Calculated properties

| crystal | system | theory | Cl–Cl interatomic distance [angstrom] |
|---|---|---|---|
| gaseous Cl2⁻ | doublet, anion of: chlorine | ωB97X-D3(BJ) | 2.597 |